Compound	Space group	Case	Method	Remark	Result
α-quartz GeO2	P3_121	Ti_Ge center, charge +1, spin 1/2, about C1 symmetry	DD-PBE0 on HSE06 geometries	a lower, rearranged state exists	spin population summed over all Ge atoms -0.01 electrons; spin population summed over all O atoms 1.05 electrons; spin population summed over all Ti atoms -0.04 electrons
zinc-blende SiGe	F-43m	Nb on Si's site, an ordered alloy, charge 0, spin 1/2, about D2d symmetry	DD-PBE0 on HSE06 geometries	-	spin population summed over all Ge atoms 0.08 electrons; spin population summed over all Nb atoms 0.84 electrons; spin population summed over all Si atoms 0.08 electrons